ZrIBr2 [Amm2], Se(Br) defect (site 1 of 3), 1 in 16 by r2SCAN+D3(BJ) -> ΔE_sub 0.40 eV
Si3C [Cmcm], neutral v(C) defect, 32-atom cell by DFT-LDA -> DOS within ~0.4 eV of EF 0.150 states/eV per atom
La6CuSe5 [C2/m] by r2SCAN meta-GGA -> formation energy per atom -1.90 eV per atom
ScPt6Zn [P4/mmm], Ag(Zn) defect, 1 in 4 by HSE06 hybrid DFT -> ΔE_sub 2.10 eV
Nb10PtAu [P-1] by HSE06 hybrid DFT -> calculated bandgap 0.00 eV
(10-10) Ti5Co surface [P63/mmc], 9.4 Å film by WC -> DOS within ~0.2 eV of EF 1.180 states/eV per atom
CaZn2GaAl [I-4m2], (100) surface, 4.1 Å film by DFT-LDA (remark: doubtful: it includes the strain energy of another functional's geometry) -> surface formation energy 1.31 J/m2
SrNiRuGe2 [F222] by HSE06 hybrid DFT -> calculated bandgap 0.00 eV
(001) ruthenium diselenide surface [Pa-3], 6.0 Å film by DFT (PBEsol) -> surface formation energy 1.15 J/m2
La2Pt2Pd4B [I4/mmm] by DFT (PBEsol) -> DOS within ~0.4 eV of EF 0.350 states/eV per atom
Ca2YAu3 [Cmmm], neutral Y-on-Ca antisite, 24-atom cell by HSE06 hybrid DFT -> DOS within ~0.4 eV of EF 0.506 states/eV per atom
rubidium hexabromotitanate(IV) [Fm-3m], neutral v(Rb) defect, 36-atom cell by DFT (PBEsol) (remark: doubtful) -> total spin moment per cell 0.973 μB
Ca2Pt3Sn [R-3m], Au(Pt) defect, 1 in 12 by r2SCAN meta-GGA -> ΔE_sub 0.71 eV
(110) Pt2ZnSi2 surface [C2/m], 8.2 Å film by HSE06 hybrid DFT (remark: doubtful: it includes the strain energy of another functional's geometry) -> surface formation energy 1.36 J/m2
Cd3Zn2S2Se3 [Cm], As(Se) defect (next to 1 Cd and 3 Zn), 1 in 9 by HLE16 (remark: doubtful) -> total spin moment per cell 1 μB, maximum local spin moment 0.301 μB
SnMoO4 [I41md], (110) surface, 4.7 Å film by N12 (remark: not the ground state; doubtful: it includes the strain energy of another functional's geometry) -> surface formation energy 0.07 J/m2
Ca2MgAu3Al4 [P-4m2], neutral H(i) defect, 30-atom cell by HISS -> DOS within ~0.4 eV of EF 0.378 states/eV per atom
RhNi4CuAl6 [Amm2], neutral H(i) defect, 24-atom cell, from the pure elements by BEEF-vdW (remark: doubtful: it includes the strain energy of another functional's geometry) -> defect formation energy 1.17 eV
BaYF5 [C2/c], Se substituting for F (2-fold site), 1 in 20 by HSE12 -> calculated largest energy gap near the Fermi level 3.982 eV, calculated occupied-unoccupied gap 2.444 eV, total spin moment per cell 1 μB, maximum local spin moment 0.545 μB
(11-20) Mg3Ga surface [P-6m2], 6.4 Å film by r2SCAN meta-GGA -> surface formation energy 0.73 J/m2
Ca3Mg4Ge4 [C2/m], Zn(Ge) defect (6-fold site), 1 in 12 by optB88-vdW -> DOS within ~0.4 eV of EF 0.243 states/eV per atom
(100) neptunium surface [P4/nmm], 6.8 Å film by r2SCAN+SOC (remark: doubtful: it includes the strain energy of another functional's geometry) -> surface formation energy 1.93 J/m2
Ca2AgIn [Fm-3m] by DFT (PBEsol) -> formation energy per atom -0.38 eV per atom
BaPtZn3 [I4mm], Ag(Zn) defect (5-fold site), 1 in 15 by r2SCAN meta-GGA -> ΔE_sub 0.06 eV
HfZrFe2Cu [Cc] by OFR2 (remark: doubtful: it includes the strain energy of another functional's geometry) -> formation energy per atom -0.07 eV per atom
Y3In3Ga2N8 [Pm], neutral v(N) defect (site 5 of 8), 32-atom cell by DFT (PBEsol) -> calculated largest energy gap near the Fermi level 0.532 eV, calculated occupied-unoccupied gap 0.000 eV
LuTi2Ir2 [Fmmm] by DFT (PBEsol) -> calculated bandgap 0.00 eV
AuBi, (110) film, about 10 Å thick by HSE06 hybrid DFT -> electron work function 4.51 eV
rhombohedral O9 Te4 [#148], gold replacing tellurium (6-fold site), 1 of 8 replaced by r2SCAN+D3(BJ) -> total spin moment per cell 0.999 μB, maximum local spin moment 0.085 μB
YAu2In [P63/mmc] by HSE06 hybrid DFT (remark: doubtful: it includes the strain energy of another functional's geometry) -> formation energy per atom -0.76 eV per atom
Y4Ga2O [I4/mmm], (100) surface, 4.5 Å film by HSE06 hybrid DFT -> calculated minimum direct energy gap 0.257 eV
Ta6AuSb [P-4m2] by HSE06 hybrid DFT -> cell volume per atom 18.0 Å3/atom